{"formula": "substitutional P on Si sites at the (011) twin boundary of C54-TiSi2", "case": "occupying the Si site 2.0 Å away from the GB plane, solute areal density 1/(1.13 nm²), shortest axis a, longest axis c", "xc": "DFT (r2SCAN)", "remark": "not checked against measurements", "solute binding energy relative to a substitutional site in bulk TiSi2, negative if bound [eV]": 0.03}